Computed values

Hf2Nb2Zn in I4/mmm | DFT (PBEsol) | volume 18.2 Å^3/atom
H3SeBr in R3m | PBEsol+D3 (remark: doubtful: it relaxed to a cell whose proportions differ from the given one's by over 8%) | volume 14.8 Å^3/atom
NaAgF2 in R-3m | DFT (PBEsol) | volume 15.1 Å^3/atom
HfTi2SiO8 in Cmm2 | r²SCAN+D3(BJ) | volume 10.2 Å^3/atom
VRh2Ga in P4/mmm | PET-OMat-S (machine-learned potential) | volume 13.9 Å^3/atom
Ir3PtAl4 in Pmmm | hybrid DFT (HSE06) | volume 13.6 Å^3/atom
NbCoGe in F-43m | MACE-MPA-0 (machine-learned potential) | volume 15.8 Å^3/atom
NbW2Mo in F-43m | MACE-MPA-0 (machine-learned potential) | volume 16.5 Å^3/atom
W7Cr6 in R-3m | DFT (r2SCAN) | volume 13.9 Å^3/atom
RbH2OF in Pnma | DFT (PBEsol) | volume 13.8 Å^3/atom
NbVIr2 in P4/mmm | PET-OMAD-S (machine-learned potential) | volume 14.5 Å^3/atom
Ca2ZrSnN4 in P2/m | DFT (r2SCAN) | volume 13.3 Å^3/atom